{"formula": "YLuTa₂O₈", "sg": "P2, monoclinic", "xc": "r2SCAN0", "remark": "doubtful: it includes the strain energy of another functional's geometry", "mixing energy relative to YTaO₄ and LuTaO₄ in the P2/c structure [meV atom⁻¹]": 0.069}